Calculated properties

crystal & system & theory & remark & Δr$_{max}$(O) from the ideal site [angstrom] & average H bond length [angstrom] & d$_{min}$ of H bonds [angstrom] & effective co-ordination number of hydrogen \\
\hline
perovskite SrZrO3 with 1 Al for Zr and 1 interstitial H in 8 formula units & lowest arrangement found, stress-free, space group P1 & r²SCAN+rVV10 & not checked against measurements & 0.70 & 0.990 & 0.990 & 1 \\